Calculated properties

With r2SCAN, we obtain for Y4BS3 (Pm-3m) a net magnetization of 0.00 Bohr magnetons per atom.

With r2SCAN, we obtain for hexagonal Ti2VC3 (No. 194) (spin-orbit: if heavy) an Allen-Dynes logarithmic average frequency ωln (r2SCAN, any SOC correction included) of 33.8 meV, a defect-free London length λL calculated with r2SCAN, including the spin-orbit correction if any of 86 nm, a r2SCAN superconducting coherence length in the clean limit, including any spin-orbit correction of 5 nm, a relative spread of the superconducting gap over the Fermi surface (r2SCAN, with any SOC correction) of 43 % and a λ⟨ω²⟩ (r2SCAN, with any SOC correction) of 2422 meV².

With r2SCAN, we obtain for Tl4RaSe7 (Pmn21) a net magnetization of 0.00 Bohr magnetons per atom.

With r2SCAN+rVV10, we obtain for trigonal Mg2HgTe3 (No. 156) an atomic volume of 33.9 Å^3/atom.

Calculations on orthorhombic Li3SbSe3 (No. 33) with r2SCAN+rVV10 yield a mass density of 4.07 g/cm3, an E_hull (compound itself excluded from the hull) of 10 meV per atom and an E_coh per atom of 3.26 eV per atom.

With r2SCAN, we obtain for orthorhombic nickel dioxide (NiO2) (No. 62) a shear elastic modulus of 98 GPa and an elastic modulus (E) of 247 GPa.

With r2SCAN, we obtain for Ba2Ni3N2 (Cmce) a mass density of 5.90 g/cm3, an E_hull (compound itself excluded from the hull) of 18 meV per atom, an E_coh per atom of 4.44 eV per atom and a Fermi-level density of states of 0.37 per eV per atom.

Calculations on B2O3 (Pbcn) (temperature: 300) with HSE06 yield a c-axis κl at T = 300 K obtained by solving the BTE at the HSE06 level of 95.04 W/m·K. Measurements on B2O3 (amorphous) find a thermal conductivity of 0.58 W/(m K) (300 K).